DFT results

formula	case	method	remark	shortest C-Ni distance [Å]	mean Voronoi volume of the C solute atoms [Å³]
carbon at an asymmetric Σ75 (3 -4 0)/(2 -11 10) grain boundary with a misorientation of 52.2° in CsCl-type NiAl	lowest arrangement found, 3.25 solute atoms per nm²	r2SCAN	the solute changed the boundary's structure	1.90	8.0